Calculated properties

cubic Hf3N4 [I-43d], neutral N interstitial, 28-atom cell; r2SCAN; maximum displacement of a host atom from its unrelaxed position 0.528 angstrom
wurtzite AlN [P6₃mc], neutral Li interstitial (Liᵢ), 36-atom supercell; PBEsol; maximum displacement of a host atom from its unrelaxed position 0.129 angstrom
Mn₂NiO₃ [P3̄m1], neutral O interstitial (Oᵢ), 48-atom supercell; PBE; maximum displacement of a host atom from its unrelaxed position 1.638 angstrom
Al2NP [R3m], neutral N interstitial, under +0.75% of biaxial strain in the (0001) plane (on the ordered crystal's own axes), 28-atom cell; PBE; maximum displacement of a host atom from its unrelaxed position 1.239 angstrom
In₂GaAlS₆ [R3], neutral H interstitial (Hᵢ), 30-atom supercell; PBEsol; maximum displacement of a host atom from its unrelaxed position 0.336 angstrom
NbO2 [I41/a], neutral H interstitial, 24-atom cell; PBEsol; maximum displacement of a host atom from its unrelaxed position 0.359 angstrom
wurtzite ZnO [P6₃mc], neutral H interstitial (Hᵢ), 36-atom supercell; PBEsol; maximum displacement of a host atom from its unrelaxed position 0.832 angstrom
Ti₃Ta₃C₄Si₂ [P3m1], neutral Si interstitial (Siᵢ), 48-atom supercell; PBE; maximum displacement of a host atom from its unrelaxed position 0.835 angstrom